{"compound": "InTi3N2", "space_group": "No. 194", "system": "neutral Ti vacancy (6-fold site), supercell of 48 atoms", "method": "HSE06", "density of states N(E) averaged over approximately EF ± 0.4 eV [states/eV per atom]": 0.398}
{"compound": "Pt4Rh5Ir", "space_group": "No. 123", "method": "HSE06", "density of states N(E) averaged over approximately EF ± 0.4 eV [states/eV per atom]": 0.952}